DFT results

DFT-HSE06 predicts that H_i near the SiO₂/4H-SiC interface on the polar c-plane faces (1.5 Å into the amorphous SiO2 from interface 2, the C face, (000-1), of 4H-SiC against SiO2, bonded to 2 O at charge +1, bonded to 1 O at charge -1) (remark: one site in one model; a metastable level; the H stays a proton, with its electrons on the stack's own atoms; this method missed its lab check; includes rebonding) has a vertical transition level for charge 0 to +1 above the VBM of 4H-SiC of 0.28 eV, an ionic relaxation energy in charge state +1 after a vertical transition from charge state 0 of 1.89 eV and a mass-weighted displacement ΔQ between charge states +1 and 0 of 5.4 amu^½ Å.